Computed values

| Crystal | Space group | System | Functional | Remark | (+/0) thermodynamic transition level above the valence band edge [eV] | (+/0) thermodynamic transition level below the conduction band edge [eV] |
|---|---|---|---|---|---|---|
| Ba3SrO4 (barium strontium oxide) | No. 65 | lanthanum replacing barium, Wyckoff position 4f (0.25, 0.25, 0.5) | HSE06 | further charges may be stable | 3.40 | 0.00 |